Computed values

compound  symmetry  method  formation energy per atom [eV per atom]
Mg3Ga2Br8  C2/m, no. 12  r²SCAN+rVV10  -1.29
C18H4F10N2O  P1, no. 1  r²SCAN+rVV10  -0.51
PdZn2Al6  Immm, no. 71  r2SCAN  -0.23
KCu2HfBr8  P-1, no. 2  r²SCAN+U+rVV10  -1.16
Zr5SiSb2  I4/mcm, no. 140  r2SCAN  -0.86
LaCo2Al3  Cmcm, no. 63  r2SCAN  -0.46
ZrTa2  P6_3/mmc, no. 194  r2SCAN  0.06
Zn2CoF6  R3  r²SCAN+U  -2.45